Calculations on a complex of N replacing O and Sc replacing Mg in rock-salt magnesium oxide (q = 0, C_4v) with r²SCAN yield a bond length N-Sc (at the defect) of 1.998 Å and a net spin moment of 0 μB.